Within RPBE//rev-vdW-DF2, CCCC* dissociation into CCC* and C* on the Al/Rh-terminated RhAl(110) surface (remark: not checked against measurements) is found to have a surface reaction energy ΔE, each adsorbate in its own cell of 1.63 eV. Within a collision-limit estimate on PBE0-D3(BJ), the gas-phase reaction InCl2(SMe) → InCl2 + SMe (remark: not checked against measurements) is found to have a log₁₀ of the upper-bound high-pressure-limit rate coefficient in s⁻¹ at 200 °C of -10.7, a log₁₀ of the upper-bound high-pressure-limit rate coefficient in s⁻¹ at 300 °C of -5.6 and a log₁₀ of the upper-bound high-pressure-limit rate coefficient in s⁻¹ at 400 °C of -2.0. Within DFT-r2SCAN, the (101̄0) face of hexagonal aluminium nitride [P6₃mc, no. 186] (wurtzite phase, slab thickness 18.8 Å, relaxation in a 1×1 cell, interlayer spacing at the cut 1.79 Å, mixed Al–N termination on both sides, N at a depth of 0.80 Å from the outermost atom) is found to have an outward displacement from the ideal bulk position of 0.04 Å, an in-plane displacement from the bulk position of 0.49 Å, a QTAIM atomic charge of -2.42 e and a minimum N-Al distance of 1.812 Å. Within DFT-HSE06, the N-for-O substitution in amorphous Ga-Zn oxide with 1 Ga to every 2 Zn (O site with Ga–O = 1.92 Å and Zn–O = 1.96, 1.99, 2.09 Å before defect formation) (remark: a learned potential made the glass; not checked against measurements, and a related check on crystals missed; a single hole may be bound too weakly; one site in one model) is found to have a charge-state transition level (0/+) under the CBM of 1.19 eV, a charge-state transition level (-/0) under the CBM of 1.61 eV, a charge-state transition level (0/+) referenced to the VBM of 1.37 eV and a charge-state transition level (-/0) referenced to the VBM of 0.95 eV.